Computed values

SrNi3Pd4O12 (Im-3) / r2SCAN+U / logarithmic volume derivative of the magnetic moment 0.07 / bulk modulus −V(∂P/∂V) 204 GPa